Ru (Fm-3m), in biaxial tension in (100), equal strains in the plane, free along its normal / r2SCAN (remark: run without spin, though a magnetic state lies lower at the highest stress; past the first instability in r2SCAN) / interatomic distance of the Ru-Ru neighbours stretched most by the load at 6% biaxial strain 2.837 Å / interatomic distance of the Ru-Ru neighbours stretched most by the load at 8% biaxial strain 2.890 Å / interatomic distance of the Ru-Ru neighbours stretched most by the load at 10% biaxial strain 2.944 Å / interatomic distance of the Ru-Ru neighbours stretched most by the load at 11.3% biaxial strain 2.978 Å / interatomic distance of the Ru-Ru neighbours stretched most by the load at 12% biaxial strain 2.997 Å / interatomic distance of the Ru-Ru neighbours stretched most by the load at 12.5% biaxial strain 3.011 Å